{"formula": "Sc2TaNbRu4Si4", "sg": "#6", "case": "+1.12% [001]/[100] shear strain", "xc": "DFT (PBEsol)", "density of states within about 0.4 eV of the Fermi level [states/eV per atom]": 0.576}
{"formula": "TaNb3S4Se4", "sg": "#156", "case": "+2.4% (0001) biaxial strain", "xc": "PBE+D3(BJ)", "remark": "doubtful: the average over energy may be far from the value at the Fermi level itself, and can even change the other way", "density of states within about 0.4 eV of the Fermi level [states/eV per atom]": 0.689}
{"formula": "cobalt palladium silicide Co3PdSi8", "sg": "#12", "xc": "RPBE", "density of states within about 0.4 eV of the Fermi level [states/eV per atom]": 0.286}
{"formula": "ZrTiV2O8", "sg": "C222", "case": "-1.5% uniaxial strain along [100], other dimensions held", "xc": "DFT (r2SCAN)", "density of states within about 0.4 eV of the Fermi level [states/eV per atom]": 0.395, "spin polarisation near the Fermi level [%]": 99.33, "largest spin moment on one atom [μB]": 1.040}